Simulation summary

Task: estimate the DLPNO-CCSD(T)/CBS//B3LYP-D4 plus ωB97M-V/SMD solvation result for the aqueous cleavage of the Si-O bond of Si(OH)3-OH by two HF (microsolvated by 3 additional H2O, c(preassociated etchant) = 1 mol/L, associative path) (remark: this method missed its lab check).
Answer: ΔG_PC relative to isolated reactants (T = 25 °C) -1.7 kJ/mol

Task: estimate the ωB97M-V/C-PCM//B3LYP-D4 result for the aqueous cleavage of the Si-N bond of SiF3-NHSiH3 (a cluster model of silicon nitride) by water (3 further explicit waters, in pure water, associative path) (remark: this method missed its lab check).
Answer: ΔG_PC relative to isolated reactants (T = 25 °C) -45.2 kJ/mol

Q: What does DLPNO-CCSD(T)/CBS//B3LYP-D4 plus ωB97M-V/SMD solvation give for the aqueous cleavage of the Si-N bond of Si(NHSiH3)2F-NHSiH3 (a cluster model of silicon nitride) by HF with H3O⁺ (3 further explicit waters, etchant at 1 mol/L, its parts already together, associative path) (remark: this method missed its lab check)?
A: The ΔG_PC relative to isolated reactants (T = 25 °C) is -81.8 kJ/mol.

Task: estimate the PBE0-D3(BJ)/SMD//B3LYP-D4 result for water-induced Si–O bond rupture facilitated by aqueous H₂SO₄ in the organosilicate low-k model compound Si(CH₃)(OH)₂-OSiH₃ (microsolvated by 3 additional H2O, c(preassociated etchant) = 1 mol/L, associative path) (remark: this method missed its lab check).
Answer: ΔG_PC relative to isolated reactants (T = 25 °C) 22.2 kJ/mol

Q: What does DLPNO-CCSD(T)/CBS//B3LYP-D4 plus ωB97M-V/SMD solvation give for the aqueous cleavage of the Si-F bond of Si(OSiH3)(OH)2-F (a cluster model of fluorinated SiO2) by acid hydrolysis with H3O⁺ (with 3 extra explicit water molecules and 1 M etchant, via an associative route) (remark: this method missed its lab check; probably too high, as the hydronium must stay beside the bond)?
A: The ΔG_PC relative to isolated reactants (T = 25 °C) is 70.5 kJ/mol.

Task: estimate the ωB97M-V/C-PCM//B3LYP-D4 result for the aqueous cleavage of the Si-Si bond of Si(OSiH3)(SiH3)(OH)-SiH3 (a cluster model of silicon with oxygen) by HF2⁻ (with 3 extra explicit water molecules and 1 M etchant, via an associative route) (remark: this method missed its lab check).
Answer: ΔG_PC relative to isolated reactants (T = 25 °C) -121.4 kJ/mol

Q: What does LC-ωPBE-D3(BJ)/SMD//B3LYP-D4 give for the splitting of the silicon–nitrogen bond of SiF₂-NH in the SiF₂NH(SiH₂NH)₂ ring, a molecular model of silicon nitride, through H₃O⁺-mediated acid hydrolysis in water (with 3 extra explicit water molecules and 1 M etchant, via an associative route) (remark: this method missed its lab check)?
A: The ΔG_PC relative to isolated reactants (T = 25 °C) is -56.1 kJ/mol.

Task: estimate the ωB97M-V/SMD//B3LYP-D4 result for aqueous-phase Ge–H bond breaking by the OH⁻ ion in GeH(GeH₃)(OH)-H (a molecular model of germanium) (with 3 extra explicit water molecules and 1 M etchant, via an associative route) (remark: this method missed its lab check).
Answer: ΔG_PC relative to isolated reactants (T = 25 °C) 1.5 kJ/mol

Task: estimate the r2SCAN-D4/SMD//B3LYP-D4 result for Si–N bond cleavage by aqueous OH⁻ in the silicon nitride cluster model Si(OH)₃-NHSiH₃ (with 3 extra explicit water molecules and 1 M etchant, via an associative route) (remark: this method missed its lab check).
Answer: ΔG_PC relative to isolated reactants (T = 25 °C) -43.3 kJ/mol

Task: estimate the LC-ωPBE-D3(BJ)/SMD//B3LYP-D4 result for the aqueous cleavage of the Ge-O bond of Ge(OH)2F-OGe(OH)3 (a cluster model of GeO2) by H3PO4 (3 further explicit waters, etchant at 1 mol/L, associative path) (remark: this method missed its lab check).
Answer: ΔG_PC relative to isolated reactants (T = 25 °C) 23.7 kJ/mol

Task: estimate the PBE0-D3(BJ)/SMD//B3LYP-D4 result for the H₃PO₄-assisted Si-O hydrolysis step in aqueous etching of SiO₂ (modeled by the Si(OH)₃-OSiH₃ cluster) (with 3 extra explicit water molecules and 1 M etchant, via an associative route) (remark: this method missed its lab check).
Answer: ΔG_PC relative to isolated reactants (T = 25 °C) 13.7 kJ/mol

Q: What does ωB97M-V/SMD//B3LYP-D4 give for the aqueous Ge(GeH₃)₂(OH)-SiH₃ + OH⁻ reaction (Ge–Si cleavage, SiGe cluster model) (with 3 extra explicit water molecules and 1 M etchant, via an associative route) (remark: this method missed its lab check)?
A: The ΔG_PC relative to isolated reactants (T = 25 °C) is 2.2 kJ/mol.